First-principles data

[r2SCAN meta-GGA] RaAgSF in P4/nmm, +1.5% uniaxial strain along [001]: hole conductivity effective mass (directional harmonic mean) = 0.823 m_0, strain energy per atom = 0.519 meV atom⁻¹, σ (uniaxial, tension positive) = 0.600 GPa